Simulation summary

Task: estimate the r2SCAN+rVV10 result for acetone adsorbed on bare W(110) (1.13 nm² cell) (remark: the adsorbed molecule has a nearly broken bond).
Answer: closest C···W contact, C of the molecule to W of the surface 2.18 Å, closest O···W contact, O of the molecule to W of the surface 2.12 Å, max. Δd/d0 of the molecule's C-O bonds on adsorption 24 % and net molecular charge in the adsorbed state (Bader partitioning) -0.99 e